Calculated properties

- GaEt3 adsorbed on TiN(111), with a full layer of O in the places of the next N, adsorbed without dissociation, 1.08/nm²: r2SCAN+rVV10 (remark: an idealized termination) closest-contact distance between adsorbate Ga and surface O atoms not bonded to each other 2.82 Å